DFT-PBEsol predicts that magnesium at the indium position (MgIn) in Au3InBi2 (C2/m, No. 12) (substitution level 1/6) has a substitution energy E_sub of -0.4 eV.